Relaxed structures from a DFT study of an adlayer of C2H5 on Al-terminated NiAl(100)

They can include metastable forms and reference structures, such as a clean host or a free molecule. Learned potentials proposed many of the starting structures, and made any amorphous part.

A slab (Al48C16H40Ni36), relaxed in rev-vdW-DF2 with the first 48 atoms held:
140
Lattice="10.3862 0 0 -3.9947 9.5872 0 0 0 25" pbc="T T F"
Al 1.997 0.4 6
Al 5.992 1.198 6
Al -0.399 1.997 6
Al 3.595 2.796 6
Al 7.59 3.595 6
Al 1.198 4.394 6
Al 5.193 5.193 6
Al -1.198 5.992 6
Al 2.796 6.791 6
Al 6.791 7.59 6
Al 0.399 8.389 6
Al 4.394 9.188 6
Ni 0 0 7.44
Ni 3.995 0.799 7.44
Ni 7.989 1.598 7.44
Ni 1.598 2.397 7.44
Ni 5.593 3.196 7.44
Ni -0.799 3.995 7.44
Ni 3.196 4.794 7.44
Ni 7.19 5.593 7.44
Ni 0.799 6.392 7.44
Ni 4.794 7.19 7.44
Ni -1.598 7.989 7.44
Ni 2.397 8.788 7.44
Al 1.997 0.4 8.881
Al 5.992 1.198 8.881
Al -0.399 1.997 8.881
Al 3.595 2.796 8.881
Al 7.59 3.595 8.881
Al 1.198 4.394 8.881
Al 5.193 5.193 8.881
Al -1.198 5.992 8.881
Al 2.796 6.791 8.881
Al 6.791 7.59 8.881
Al 0.399 8.389 8.881
Al 4.394 9.188 8.881
Ni 0 0 10.321
Ni 3.995 0.799 10.321
Ni 7.989 1.598 10.321
Ni 1.598 2.397 10.321
Ni 5.593 3.196 10.321
Ni -0.799 3.995 10.321
Ni 3.196 4.794 10.321
Ni 7.19 5.593 10.321
Ni 0.799 6.392 10.321
Ni 4.794 7.19 10.321
Ni -1.598 7.989 10.321
Ni 2.397 8.788 10.321
Al 2.014 0.389 11.697
Al -0.397 1.996 11.749
Al 1.183 4.404 11.698
Al 5.21 5.182 11.697
Al 2.798 6.79 11.749
Al 4.378 9.197 11.698
Al 6.012 1.184 11.75
Al 3.601 2.792 11.755
Al 7.562 3.612 11.755
Al -1.178 5.978 11.75
Al 6.796 7.585 11.755
Al 0.372 8.406 11.756
Ni -0.001 -0.001 13.165
Ni 4.062 0.837 13.234
Ni 7.999 1.665 13.209
Ni 1.61 2.385 13.175
Ni 5.587 3.115 13.228
Ni -0.865 3.962 13.194
Ni 3.195 4.793 13.165
Ni 7.258 5.63 13.234
Ni 0.808 6.459 13.209
Ni 4.806 7.178 13.175
Ni -1.604 7.909 13.228
Ni 2.331 8.756 13.194
Al 2.017 0.38 14.36
Al 1.182 4.399 14.369
Al 5.212 5.174 14.36
Al 4.378 9.193 14.369
Al 6.09 1.15 14.688
Al -0.388 2.015 14.678
Al 3.57 2.848 14.728
Al 7.546 3.645 14.722
Al -1.1 5.944 14.688
Al 2.808 6.809 14.678
Al 6.766 7.642 14.729
Al 0.355 8.439 14.722
H 0.469 4.627 16.279
H 3.663 9.42 16.28
H 5.919 4.601 16.391
H -1.273 9.395 16.391
C 6.685 0.362 16.519
H 0.716 0.694 16.457
C -0.504 5.156 16.519
H 3.914 5.488 16.457
C -0.111 1.421 16.599
C 6.709 3.838 16.609
H -1.17 4.288 16.636
C 3.085 6.214 16.598
C -0.482 8.632 16.61
H 2.024 9.082 16.635
C 3.531 2.44 16.715
H 6.115 2.915 16.661
C 6.726 7.234 16.716
H -1.075 7.708 16.661
H 9.426 0.75 16.819
H 4.371 1.726 16.762
H 2.64 1.795 16.821
H 2.238 5.542 16.818
H 7.566 6.52 16.762
H 5.835 6.59 16.821
H 0.988 2.987 17.666
H 4.181 7.781 17.667
C 0.21 2.236 17.846
C 3.404 7.029 17.846
C 6.941 0.989 17.886
H 7.793 1.674 17.858
H 4.456 4.015 17.947
C -0.247 5.782 17.886
H 0.605 6.469 17.857
H -2.734 8.809 17.946
C 3.599 3.331 17.958
C 7.21 4.172 18.018
C 6.795 8.125 17.958
C 0.018 8.966 18.019
H 4.267 0.438 18.128
H 2.702 3.951 18.082
H 7.465 5.231 18.127
H 5.898 8.746 18.082
H -0.668 2.774 18.225
H 2.525 7.565 18.225
H 6.077 1.559 18.255
H 8.099 3.6 18.307
H -1.111 6.352 18.255
H 0.908 8.395 18.308
H 7.163 0.215 18.64
H -0.023 5.008 18.64
H 0.565 1.587 18.667
H 3.759 6.38 18.668
H 6.437 3.948 18.772
H -0.755 8.741 18.772
H 3.684 2.714 18.873
H 6.88 7.509 18.873

A slab (Al48C16H40Ni36), relaxed in rev-vdW-DF2 with the first 48 atoms held:
140
Lattice="10.3862 0 0 -3.9947 9.5872 0 0 0 25" pbc="T T F"
Al 1.997 0.4 6
Al 5.992 1.198 6
Al -0.399 1.997 6
Al 3.595 2.796 6
Al 7.59 3.595 6
Al 1.198 4.394 6
Al 5.193 5.193 6
Al -1.198 5.992 6
Al 2.796 6.791 6
Al 6.791 7.59 6
Al 0.399 8.389 6
Al 4.394 9.188 6
Ni 0 0 7.44
Ni 3.995 0.799 7.44
Ni 7.989 1.598 7.44
Ni 1.598 2.397 7.44
Ni 5.593 3.196 7.44
Ni -0.799 3.995 7.44
Ni 3.196 4.794 7.44
Ni 7.19 5.593 7.44
Ni 0.799 6.392 7.44
Ni 4.794 7.19 7.44
Ni -1.598 7.989 7.44
Ni 2.397 8.788 7.44
Al 1.997 0.4 8.881
Al 5.992 1.198 8.881
Al -0.399 1.997 8.881
Al 3.595 2.796 8.881
Al 7.59 3.595 8.881
Al 1.198 4.394 8.881
Al 5.193 5.193 8.881
Al -1.198 5.992 8.881
Al 2.796 6.791 8.881
Al 6.791 7.59 8.881
Al 0.399 8.389 8.881
Al 4.394 9.188 8.881
Ni 0 0 10.321
Ni 3.995 0.799 10.321
Ni 7.989 1.598 10.321
Ni 1.598 2.397 10.321
Ni 5.593 3.196 10.321
Ni -0.799 3.995 10.321
Ni 3.196 4.794 10.321
Ni 7.19 5.593 10.321
Ni 0.799 6.392 10.321
Ni 4.794 7.19 10.321
Ni -1.598 7.989 10.321
Ni 2.397 8.788 10.321
Al 2.014 0.389 11.703
Al 7.577 3.607 11.749
Al 1.184 4.405 11.709
Al 5.207 5.182 11.692
Al -1.174 5.976 11.749
Al 4.378 9.198 11.698
Al 6.019 1.181 11.751
Al -0.396 1.993 11.758
Al 3.599 2.803 11.755
Al 2.784 6.797 11.751
Al 6.787 7.584 11.754
Al 0.373 8.403 11.754
Ni 4.059 0.837 13.206
Ni 8.005 1.671 13.222
Ni 1.611 2.388 13.187
Ni 5.613 3.118 13.204
Ni -0.848 3.961 13.207
Ni 3.188 4.827 13.179
Ni 7.258 5.613 13.21
Ni 0.792 6.466 13.236
Ni 4.768 7.179 13.159
Ni -1.613 7.911 13.203
Ni 2.323 8.758 13.218
Ni 6.394 9.574 13.188
Al 2.022 0.376 14.383
Al 1.191 4.399 14.396
Al 5.215 5.179 14.351
Al 4.373 9.195 14.359
Al 6.073 1.158 14.718
Al -0.342 1.992 14.7
Al 3.6 2.852 14.66
Al 7.545 3.65 14.713
Al -1.125 5.952 14.692
Al 2.749 6.798 14.727
Al 6.756 7.605 14.695
Al 0.32 8.468 14.719
H 0.521 4.897 16.333
H -1.501 9.409 16.328
H 5.891 4.523 16.395
H 3.568 9.545 16.394
H 4.273 7.49 16.541
C 6.549 0.393 16.596
C 3.522 2.494 16.628
H 6.163 2.851 16.649
C 6.717 3.798 16.601
H -1.087 4.308 16.638
C -0.532 5.251 16.551
H 4.057 5.764 16.554
C 3.491 6.718 16.619
H -1.17 7.755 16.591
C -0.639 8.713 16.556
H 1.925 9.076 16.62
C -0.667 1.766 16.677
H 2.66 1.81 16.693
C 6.757 7.211 16.68
H 9.468 0.695 16.766
H 4.395 1.851 16.812
H 8.75 2.276 16.802
H 6.016 6.409 16.803
H -2.67 6.687 16.807
H 2.527 4.173 17.588
C 0.242 2.14 17.846
H 0.579 3.183 17.799
C 3.388 3.511 17.751
H 4.277 4.15 17.85
C 6.568 8.189 17.839
H -3.157 9.062 17.77
H 1.146 1.516 17.886
C -0.424 5.892 17.932
H 5.535 8.569 17.892
C 6.645 0.96 18.017
C 7.218 4.129 18.01
H 0.345 6.664 17.951
C 2.92 6.807 18.03
C -0.239 9.077 17.99
H 3.911 0.564 18.12
H 7.541 1.573 18.149
H 7.404 5.2 18.132
H 2.406 7.761 18.198
H 5.782 1.58 18.298
H 8.147 3.608 18.278
H 2.213 6.004 18.261
H -1.361 6.363 18.26
H 0.682 8.581 18.313
H 3.232 3.021 18.73
H -0.163 5.142 18.699
H -1.029 8.773 18.698
H 6.708 0.147 18.76
H -0.274 2.004 18.814
H 6.465 3.844 18.764
H 3.73 6.746 18.779
H 6.771 7.702 18.811

A slab (Al48C16H40Ni36), relaxed in rev-vdW-DF2 with the first 48 atoms held:
140
Lattice="10.3862 0 0 -3.9947 9.5872 0 0 0 25" pbc="T T F"
Al 1.997 0.4 6
Al 5.992 1.198 6
Al -0.399 1.997 6
Al 3.595 2.796 6
Al 7.59 3.595 6
Al 1.198 4.394 6
Al 5.193 5.193 6
Al -1.198 5.992 6
Al 2.796 6.791 6
Al 6.791 7.59 6
Al 0.399 8.389 6
Al 4.394 9.188 6
Ni 0 0 7.44
Ni 3.995 0.799 7.44
Ni 7.989 1.598 7.44
Ni 1.598 2.397 7.44
Ni 5.593 3.196 7.44
Ni -0.799 3.995 7.44
Ni 3.196 4.794 7.44
Ni 7.19 5.593 7.44
Ni 0.799 6.392 7.44
Ni 4.794 7.19 7.44
Ni -1.598 7.989 7.44
Ni 2.397 8.788 7.44
Al 1.997 0.4 8.881
Al 5.992 1.198 8.881
Al -0.399 1.997 8.881
Al 3.595 2.796 8.881
Al 7.59 3.595 8.881
Al 1.198 4.394 8.881
Al 5.193 5.193 8.881
Al -1.198 5.992 8.881
Al 2.796 6.791 8.881
Al 6.791 7.59 8.881
Al 0.399 8.389 8.881
Al 4.394 9.188 8.881
Ni 0 0 10.321
Ni 3.995 0.799 10.321
Ni 7.989 1.598 10.321
Ni 1.598 2.397 10.321
Ni 5.593 3.196 10.321
Ni -0.799 3.995 10.321
Ni 3.196 4.794 10.321
Ni 7.19 5.593 10.321
Ni 0.799 6.392 10.321
Ni 4.794 7.19 10.321
Ni -1.598 7.989 10.321
Ni 2.397 8.788 10.321
Al 2.016 0.395 11.712
Al 1.181 4.397 11.698
Al 5.206 5.174 11.69
Al 2.799 6.791 11.744
Al 6.806 7.605 11.747
Al 4.378 9.207 11.697
Al 6.007 1.182 11.762
Al -0.401 2.001 11.757
Al 3.602 2.775 11.762
Al 7.557 3.608 11.763
Al -1.181 5.979 11.752
Al 0.378 8.402 11.756
Ni 3.192 4.777 13.15
Ni 4.829 7.185 13.114
Ni -0.011 0.03 13.183
Ni 7.993 1.669 13.236
Ni 1.617 2.394 13.194
Ni 5.579 3.097 13.246
Ni -0.88 3.951 13.205
Ni 7.23 5.648 13.216
Ni 0.817 6.442 13.21
Ni -1.598 7.939 13.21
Ni 2.334 8.763 13.207
Ni 4.05 0.8 13.268
Al 1.999 0.387 14.405
Al 1.179 4.407 14.374
Al 5.197 5.18 14.351
Al 4.379 9.181 14.366
Al -1.163 5.944 14.631
Al 2.85 6.801 14.634
Al 6.061 1.143 14.73
Al -0.353 2.032 14.721
Al 3.578 2.847 14.741
Al 7.514 3.659 14.747
Al 6.748 7.655 14.719
Al 0.373 8.349 14.728
H 4.563 5.993 16.25
H 7.624 0.059 16.395
H 5.918 4.628 16.441
H 3.42 0.076 16.515
H 1.154 4.493 16.471
C 3.495 6.23 16.479
H -1.372 8.118 16.46
C 6.566 0.378 16.589
C 6.688 3.847 16.648
H 3.06 5.237 16.623
C -0.825 5.444 16.558
C -0.388 8.579 16.617
H 2.033 9.005 16.577
H 9.505 0.695 16.711
C -0.741 1.79 16.689
C 3.471 2.457 16.74
H 6.078 2.933 16.69
H -1.291 4.466 16.716
H 1.173 6.273 16.702
C 6.722 7.423 16.736
H 4.286 1.718 16.823
H 2.55 1.845 16.787
H 8.62 2.188 16.765
H 7.538 6.699 16.835
C 0.624 5.361 16.956
H 5.839 6.827 16.988
H -1.317 6.125 17.261
H -2.834 9.307 17.548
H 4.015 7.948 17.739
C 3.514 6.974 17.811
C -3.509 8.487 17.828
C 6.561 0.919 18.02
H 1.062 1.851 17.96
C 0.017 2.187 17.956
C 3.519 3.322 18.003
H 4.371 4.013 18.011
H 0.782 5.162 18.032
H 0.022 3.271 18.112
H 2.609 3.92 18.141
C 7.189 4.151 18.07
C 0.007 8.346 18.079
H 5.912 8.941 18.093
H 7.3 1.711 18.168
H 7.399 5.217 18.213
H 2.494 7.159 18.177
H 5.581 1.324 18.315
H 8.105 3.606 18.34
H 1.048 8.6 18.3
H -0.15 7.306 18.395
H 4.036 6.39 18.59
H 6.807 0.12 18.741
H -0.616 8.969 18.745
H -0.458 1.741 18.849
H 6.422 3.871 18.812
H -3.107 8.042 18.756
H 3.609 2.684 18.901

A slab (Al48C18H45Ni36), relaxed in rev-vdW-DF2 with the first 48 atoms held:
147
Lattice="10.3862 0 0 -3.9947 9.5872 0 0 0 25" pbc="T T F"
Al 1.997 0.4 6
Al 5.992 1.198 6
Al -0.399 1.997 6
Al 3.595 2.796 6
Al 7.59 3.595 6
Al 1.198 4.394 6
Al 5.193 5.193 6
Al -1.198 5.992 6
Al 2.796 6.791 6
Al 6.791 7.59 6
Al 0.399 8.389 6
Al 4.394 9.188 6
Ni 0 0 7.44
Ni 3.995 0.799 7.44
Ni 7.989 1.598 7.44
Ni 1.598 2.397 7.44
Ni 5.593 3.196 7.44
Ni -0.799 3.995 7.44
Ni 3.196 4.794 7.44
Ni 7.19 5.593 7.44
Ni 0.799 6.392 7.44
Ni 4.794 7.19 7.44
Ni -1.598 7.989 7.44
Ni 2.397 8.788 7.44
Al 1.997 0.4 8.881
Al 5.992 1.198 8.881
Al -0.399 1.997 8.881
Al 3.595 2.796 8.881
Al 7.59 3.595 8.881
Al 1.198 4.394 8.881
Al 5.193 5.193 8.881
Al -1.198 5.992 8.881
Al 2.796 6.791 8.881
Al 6.791 7.59 8.881
Al 0.399 8.389 8.881
Al 4.394 9.188 8.881
Ni 0 0 10.321
Ni 3.995 0.799 10.321
Ni 7.989 1.598 10.321
Ni 1.598 2.397 10.321
Ni 5.593 3.196 10.321
Ni -0.799 3.995 10.321
Ni 3.196 4.794 10.321
Ni 7.19 5.593 10.321
Ni 0.799 6.392 10.321
Ni 4.794 7.19 10.321
Ni -1.598 7.989 10.321
Ni 2.397 8.788 10.321
Al 5.997 1.178 11.691
Al 3.587 2.782 11.719
Al 7.584 3.586 11.737
Al 1.176 4.389 11.692
Al 5.21 5.218 11.681
Al -1.18 6.014 11.747
Al 2.792 6.781 11.732
Al 1.976 0.36 11.756
Al -0.381 1.997 11.761
Al 6.795 7.598 11.78
Al 0.392 8.406 11.761
Al 4.413 9.212 11.752
Ni 5.558 3.183 13.118
Ni 3.205 4.772 13.111
Ni 3.934 0.81 13.186
Ni 8.063 1.631 13.215
Ni 1.635 2.33 13.17
Ni -0.867 4.018 13.186
Ni 7.269 5.586 13.172
Ni 0.795 6.457 13.207
Ni 4.756 7.247 13.187
Ni 2.444 8.732 13.165
Ni -1.592 7.974 13.279
Ni 6.381 9.583 13.283
Al 5.996 1.184 14.348
Al 1.19 4.387 14.346
Al 5.203 5.204 14.343
Al 3.587 2.859 14.64
Al 1.949 0.346 14.72
Al -0.333 2.131 14.691
Al 7.466 3.572 14.66
Al -1.158 6.018 14.71
Al 2.756 6.708 14.654
Al 6.697 7.479 14.699
Al 0.47 8.507 14.688
Al 4.36 9.248 14.703
H 5.811 0.5 16.315
H 1.139 3.633 16.306
H 5.793 5.588 16.321
H 1.347 1.967 16.541
H 5.056 2.382 16.536
C 0.531 2.703 16.516
H 3.786 5.4 16.454
H 7.458 5.926 16.528
C 6.491 6.449 16.527
H 0.279 6.87 16.545
H -2.671 8.367 16.538
H 2.225 8.436 16.513
C 1.337 9.084 16.512
H 9.508 0.797 16.58
H 8.239 2.329 16.636
C 3.961 2.518 16.58
C 7.736 3.306 16.631
H 0.161 5.167 16.633
C -0.474 6.068 16.631
C 3.225 6.346 16.584
C -2.015 9.247 16.647
C 4.898 9.469 16.643
H 3.564 1.496 16.651
H 8.558 4.023 16.749
H 4.004 7.108 16.719
H 5.666 8.691 16.734
H -1.022 8.779 16.667
C 0.002 2.878 17.947
C 3.637 3.255 17.873
C 6.871 3.369 17.886
H 6.184 4.22 17.899
H 1.756 5.365 17.886
C 2.445 6.216 17.891
C 1.686 0.238 18.032
H 7.392 0.763 17.975
H 6.262 2.466 18.023
H 2.569 3.467 17.976
H 4.164 4.21 17.958
C -1.105 6.194 18.017
C 6.183 6.868 17.974
C 0.812 9.19 17.951
C 4.126 9.532 17.956
H 4.199 0.497 18.105
H -0.488 3.841 18.103
H 1.852 7.104 18.123
H 5.122 7.071 18.145
H -1.618 7.152 18.144
H 0.617 0.427 18.17
H 2.211 1.178 18.241
H -0.731 2.108 18.218
H -1.84 5.41 18.238
H 0.194 8.331 18.236
H 3.58 8.605 18.169
H 6.731 7.769 18.275
H 0.819 2.812 18.683
H 3.134 6.06 18.741
H 6.474 6.076 18.682
H 1.641 9.245 18.672
H 8.807 0.102 18.809
H 3.938 2.66 18.756
H 7.505 3.449 18.789
H -0.329 6.131 18.802
H -1.999 9.121 18.825

A slab (Al48C18H45Ni36), relaxed in rev-vdW-DF2 with the first 48 atoms held:
147
Lattice="10.3862 0 0 -3.9947 9.5872 0 0 0 25" pbc="T T F"
Al 1.997 0.4 6
Al 5.992 1.198 6
Al -0.399 1.997 6
Al 3.595 2.796 6
Al 7.59 3.595 6
Al 1.198 4.394 6
Al 5.193 5.193 6
Al -1.198 5.992 6
Al 2.796 6.791 6
Al 6.791 7.59 6
Al 0.399 8.389 6
Al 4.394 9.188 6
Ni 0 0 7.44
Ni 3.995 0.799 7.44
Ni 7.989 1.598 7.44
Ni 1.598 2.397 7.44
Ni 5.593 3.196 7.44
Ni -0.799 3.995 7.44
Ni 3.196 4.794 7.44
Ni 7.19 5.593 7.44
Ni 0.799 6.392 7.44
Ni 4.794 7.19 7.44
Ni -1.598 7.989 7.44
Ni 2.397 8.788 7.44
Al 1.997 0.4 8.881
Al 5.992 1.198 8.881
Al -0.399 1.997 8.881
Al 3.595 2.796 8.881
Al 7.59 3.595 8.881
Al 1.198 4.394 8.881
Al 5.193 5.193 8.881
Al -1.198 5.992 8.881
Al 2.796 6.791 8.881
Al 6.791 7.59 8.881
Al 0.399 8.389 8.881
Al 4.394 9.188 8.881
Ni 0 0 10.321
Ni 3.995 0.799 10.321
Ni 7.989 1.598 10.321
Ni 1.598 2.397 10.321
Ni 5.593 3.196 10.321
Ni -0.799 3.995 10.321
Ni 3.196 4.794 10.321
Ni 7.19 5.593 10.321
Ni 0.799 6.392 10.321
Ni 4.794 7.19 10.321
Ni -1.598 7.989 10.321
Ni 2.397 8.788 10.321
Al 2.014 0.424 11.745
Al 5.985 1.195 11.741
Al -0.414 1.975 11.744
Al 3.597 2.794 11.703
Al 7.606 3.62 11.745
Al 1.191 4.391 11.741
Al 5.178 5.17 11.744
Al -1.196 5.99 11.703
Al 2.813 6.816 11.745
Al 6.784 7.587 11.741
Al 0.385 8.366 11.745
Al 4.396 9.186 11.703
Ni 4.037 0.733 13.211
Ni 7.946 1.647 13.168
Ni 1.522 2.406 13.198
Ni 5.659 3.182 13.193
Ni -0.757 3.929 13.211
Ni 3.152 4.843 13.168
Ni 7.114 5.602 13.198
Ni 0.866 6.378 13.193
Ni 4.836 7.125 13.211
Ni -1.642 8.038 13.168
Ni 2.321 8.798 13.198
Ni -3.928 9.574 13.193
Al 3.6 2.794 14.348
Al -1.194 5.99 14.348
Al 4.399 9.186 14.348
Al 2.096 0.487 14.676
Al 6.027 1.186 14.686
Al -0.475 1.867 14.698
Al 7.689 3.683 14.676
Al 1.234 4.382 14.686
Al 5.117 5.063 14.697
Al 2.895 6.879 14.676
Al 6.826 7.577 14.686
Al 0.324 8.258 14.698
H 8.485 0.347 16.32
H 3.693 3.543 16.321
H -1.102 6.739 16.321
C 9.04 1.31 16.528
H 1.287 1.905 16.525
H 8.19 2.005 16.54
C 4.247 4.506 16.528
H 6.881 5.101 16.524
H 3.396 5.201 16.54
C -0.547 7.702 16.528
H 2.086 8.296 16.524
H -1.398 8.397 16.54
H 4.709 0.328 16.592
C 1.804 0.937 16.628
C 5.454 1.143 16.62
H 4.809 2.035 16.64
H -0.083 3.524 16.593
C 7.397 4.132 16.628
C 0.661 4.338 16.62
H 0.015 5.231 16.64
H 5.507 6.72 16.591
C 2.603 7.328 16.628
C 6.253 7.534 16.62
H 5.608 8.427 16.64
H 0.988 0.226 16.807
H 6.58 3.422 16.806
H 1.786 6.618 16.806
C 2.626 1.024 17.915
H 3.313 1.878 17.923
C 8.218 4.219 17.915
H -1.48 5.073 17.923
C 3.423 7.415 17.916
H 4.111 8.269 17.924
H 6.835 0.188 18.029
C 6.178 1.059 17.961
C 9.563 1.17 17.967
H 2.043 3.385 18.028
C 1.386 4.255 17.961
C 4.771 4.367 17.967
H 7.631 6.577 18.029
C 6.976 7.449 17.961
C -0.024 7.563 17.967
H 3.231 0.138 18.113
H 8.823 3.333 18.112
H 4.027 6.529 18.114
H 10.036 0.2 18.156
H -0.078 1.935 18.217
H 6.797 1.941 18.165
H 5.244 3.398 18.156
H 2.004 5.138 18.165
H 5.516 5.133 18.217
H 0.449 6.593 18.156
H -2.791 8.331 18.165
H 0.722 8.328 18.217
H 8.741 1.26 18.693
H 3.949 4.458 18.694
H -0.846 7.654 18.694
H 5.451 0.984 18.791
H 1.954 1.15 18.784
H 0.659 4.179 18.791
H 7.545 4.344 18.784
H 6.249 7.376 18.791
H 2.75 7.542 18.784

A slab (Al48C18H45Ni36), relaxed in rev-vdW-DF2 with the first 48 atoms held:
147
Lattice="10.3862 0 0 -3.9947 9.5872 0 0 0 25" pbc="T T F"
Al 1.997 0.4 6
Al 5.992 1.198 6
Al -0.399 1.997 6
Al 3.595 2.796 6
Al 7.59 3.595 6
Al 1.198 4.394 6
Al 5.193 5.193 6
Al -1.198 5.992 6
Al 2.796 6.791 6
Al 6.791 7.59 6
Al 0.399 8.389 6
Al 4.394 9.188 6
Ni 0 0 7.44
Ni 3.995 0.799 7.44
Ni 7.989 1.598 7.44
Ni 1.598 2.397 7.44
Ni 5.593 3.196 7.44
Ni -0.799 3.995 7.44
Ni 3.196 4.794 7.44
Ni 7.19 5.593 7.44
Ni 0.799 6.392 7.44
Ni 4.794 7.19 7.44
Ni -1.598 7.989 7.44
Ni 2.397 8.788 7.44
Al 1.997 0.4 8.881
Al 5.992 1.198 8.881
Al -0.399 1.997 8.881
Al 3.595 2.796 8.881
Al 7.59 3.595 8.881
Al 1.198 4.394 8.881
Al 5.193 5.193 8.881
Al -1.198 5.992 8.881
Al 2.796 6.791 8.881
Al 6.791 7.59 8.881
Al 0.399 8.389 8.881
Al 4.394 9.188 8.881
Ni 0 0 10.321
Ni 3.995 0.799 10.321
Ni 7.989 1.598 10.321
Ni 1.598 2.397 10.321
Ni 5.593 3.196 10.321
Ni -0.799 3.995 10.321
Ni 3.196 4.794 10.321
Ni 7.19 5.593 10.321
Ni 0.799 6.392 10.321
Ni 4.794 7.19 10.321
Ni -1.598 7.989 10.321
Ni 2.397 8.788 10.321
Al 1.999 0.402 11.696
Al -0.403 1.994 11.746
Al 3.583 2.77 11.748
Al 7.589 3.592 11.694
Al 1.218 4.415 11.74
Al 5.189 5.191 11.744
Al -1.216 5.969 11.736
Al 2.798 6.791 11.695
Al 6.802 7.617 11.741
Al 0.404 8.402 11.744
Al 4.376 9.167 11.749
Al 6.007 1.219 11.752
Ni 10.317 0.012 13.195
Ni 4.062 0.799 13.218
Ni 8.021 1.539 13.21
Ni 1.57 2.453 13.189
Ni 5.525 3.199 13.205
Ni -0.735 3.983 13.178
Ni 3.231 4.731 13.198
Ni 7.152 5.648 13.167
Ni 0.737 6.405 13.157
Ni 4.856 7.179 13.196
Ni -1.561 7.943 13.179
Ni 2.363 8.848 13.213
Al 1.999 0.399 14.329
Al 7.601 3.605 14.323
Al 2.793 6.777 14.326
Al 6.06 1.268 14.716
Al -0.362 2.01 14.698
Al 3.551 2.723 14.727
Al 1.252 4.457 14.666
Al 5.205 5.156 14.693
Al -1.218 5.919 14.652
Al 6.868 7.637 14.665
Al 0.404 8.341 14.693
Al 4.37 9.096 14.706
H 7.83 4.454 16.198
H 2.05 6.319 16.202
H 2.223 1.295 16.306
H -2.686 9.332 16.329
H 6.787 2.982 16.414
H 3.198 7.694 16.414
C -1.955 5.356 16.491
C 1.455 5.411 16.489
C -3.346 8.459 16.545
H 4.659 0.207 16.623
H 8.76 1.143 16.616
C 9.483 1.972 16.641
C 6.122 2.114 16.604
C 2.744 2.243 16.585
H 5.136 2.602 16.63
H 1.89 2.936 16.62
C 5.056 5.661 16.638
H 0.475 5.888 16.622
H 5.539 6.65 16.621
C 3.675 8.677 16.606
C 0.213 8.79 16.649
H 6.069 8.959 16.648
H 2.805 9.348 16.639
H 8.835 2.856 16.713
H 3.989 5.914 16.709
H 7.616 6.069 16.653
H -0.863 9.003 16.73
H -0.453 4.348 17.717
H 3.001 4.535 17.752
C -1.332 4.979 17.832
C 2.026 5.01 17.846
C -0.115 1.867 17.94
C 5.449 4.964 17.935
H -1.857 7.647 17.924
C -2.908 7.946 17.918
C 0.647 8.119 17.948
H 0.498 0.962 17.983
C 6.458 1.638 18.02
C 3.235 1.993 18.014
H 6.518 4.748 17.994
H 1.723 7.926 17.978
C 4.264 8.582 18.02
H 3.971 1.192 18.071
H 0.563 2.71 18.094
H 4.937 4.009 18.064
H 0.153 7.159 18.114
H 7.532 1.482 18.152
H 4.858 7.674 18.154
H 5.962 0.701 18.298
H 6.893 7.084 18.262
H 4.904 9.429 18.288
H 1.38 4.31 18.391
H -1.035 5.859 18.414
H 3.682 2.875 18.484
H 8.343 4.42 18.465
H 2.15 5.89 18.499
H 2.394 1.698 18.662
H -3.025 8.729 18.687
H 9.595 1.852 18.816
H 6.151 2.392 18.764
H 5.189 5.584 18.814
H 3.461 8.551 18.776
H 0.4 8.752 18.82
